Within r2SCAN with spin-orbit coupling, Al2CdSb4Si (I-42m) is found to have a spin-orbit split-off energy ΔSO (r2SCAN) of 0.639 eV, a valence-band-edge spin splitting calculated with r²SCAN of 0.000 meV, a coefficient of the k-linear term in the valence-band-edge spin splitting calculated with r2SCAN of 0.18 eV Å, a relative weight of the Rashba component in the r2SCAN valence-band-edge spin texture of 0.00 % and a uniaxial share of the spin texture around the valence band maximum, calculated with r2SCAN of 50 %. Within r2SCAN with spin-orbit coupling, Ga2MgTe4 (I-4) is found to have a spin-orbit split-off energy ΔSO (r2SCAN) of 0.826 eV, a valence-band-edge spin splitting calculated with r²SCAN of 0.000 meV, a coefficient of the k-linear term in the valence-band-edge spin splitting calculated with r2SCAN of 0.12 eV Å, a relative weight of the Rashba component in the r2SCAN valence-band-edge spin texture of 0.00 % and a CBM spin splitting (r2SCAN) of 0.000 meV. chalcopyrite InAlAs2 (I-42d) was studied in r2SCAN with spin-orbit coupling, where its spin-orbit split-off energy ΔSO (r2SCAN) equals 0.312 eV, its valence-band-edge spin splitting calculated with r²SCAN equals 0.000 meV, its coefficient of the k-linear term in the valence-band-edge spin splitting calculated with r2SCAN equals 0.05 eV Å, its relative weight of the Rashba component in the r2SCAN valence-band-edge spin texture equals 0.00 % and its CBM spin splitting (r2SCAN) equals 0.000 meV. CuAu-I ordered In0.5Ga0.5As was studied in r2SCAN with spin-orbit coupling, where its spin-orbit split-off energy ΔSO (r2SCAN) equals 0.338 eV, its valence-band-edge spin splitting calculated with r²SCAN equals 0.000 meV, its coefficient of the k-linear term in the valence-band-edge spin splitting calculated with r2SCAN equals 0.05 eV Å, its relative weight of the Rashba component in the r2SCAN valence-band-edge spin texture equals 0.00 % and its CBM spin splitting (r2SCAN) equals 0.000 meV.